Computed values

compound & case & method & remark & Si 2p XPS binding energy shift from the pristine host (initial-state approximation, one atom 1.5 Å away from the defect center) [eV] & Si 2p XPS binding energy shift from the pristine host (initial-state approximation, one atom 1.6 Å away from the defect center) [eV] & initial-state chemical shift of the Si 2p binding energy with respect to the defect-free host, averaged over 2 atoms located 2.6 Å from the center of the defect [eV] & initial-state chemical shift of the Si 2p binding energy with respect to the defect-free host, averaged over 2 atoms located 2.7 Å from the center of the defect [eV] & initial-state chemical shift of the Si 2p binding energy with respect to the defect-free host, averaged over 3 atoms located 3.3 Å from the center of the defect [eV] & Si 2p binding energy shift from the defect-free crystal in the initial-state approximation, for one atom 3.5 Å from the defect centre (lower value of 2 site types at this distance) [eV] \\
\hline
4H-silicon carbide & P–Si complex (P(C)–Si(C)), 4H, +1 charge state, two C sites coordinated by 4 Si (1.88–1.90 Å) and by 4 Si (1.89 Å) respectively & DFT-r2SCAN & such values missed their lab check; the frozen core may make Si's shifts 10 to 20% too large & -0.12 & -2.34 & 0.47 & -0.17 & 0.48 & -0.26 \\